DFT results

- TiNb6Mo3 (C2/m): DFT (r2SCAN) volume per atom 17.0 Å^3/atom
- CaZn11 (I41/amd): DFT (r2SCAN) volume per atom 15.5 Å^3/atom